## CuAgIn2Sb2S8 [Imm2]
r2SCAN meta-GGA results
density: 4.803 g/cm³
⟨dNN⟩: 2.458 Å
cell length a: 7.499 Å
lattice parameter b: 7.609 Å
lattice constant c: 10.92 Å
mean Ag–neighbor distance (4 nearest neighbors): 2.476 Å

## TiV₂Se₆, Bi_V in a sheet, 1 out of 6
r2SCAN meta-GGA results
remark: doubtful
work function Φ: 5.34 eV